Simulation summary

Task: estimate the PBE0-D3(BJ) result for the gas-phase reaction Ir(hfac)(C2H4)2 → Ir(C2H4)2 + hfac (hfac: hexafluoroacetylacetonato).
Answer: Ir-O bond length to the leaving ligand in the reactant 2.048 Å, total Wiberg-Mayer bond order to the dissociating ligand 0.70, net charge on the dissociating ligand in the undissociated reactant from Bader analysis -0.66 e and electronic dissociation energy to frozen fragments 573 kJ mol⁻¹

Q: What does PBE0-D3(BJ) give for the gas-phase reaction IrCp(CO)(thf) → IrCp(CO) + THF (thf: tetrahydrofuran)?
A: The Ir-O bond length to the leaving ligand in the reactant is 2.136 Å, the total Wiberg-Mayer bond order to the dissociating ligand is 0.29, the inverse compliance constant of the breaking bond is 140 N/m, the net charge on the dissociating ligand in the undissociated reactant from Bader analysis is 0.10 e and the electronic dissociation energy to frozen fragments is 133 kJ mol⁻¹.

Task: estimate the PBE0-D3(BJ) result for the gas-phase reaction Ir(dmae)3 → Ir(dmae)2 + dmae (dmae: 2-dimethylaminoethoxo).
Answer: Ir-O bond length to the leaving ligand in the reactant 1.997 Å, Ir-N bond length to the leaving ligand in the reactant 2.219 Å, total Wiberg-Mayer bond order to the dissociating ligand 0.90, net charge on the dissociating ligand in the undissociated reactant from Bader analysis -0.43 e and electronic dissociation energy to frozen fragments 499 kJ mol⁻¹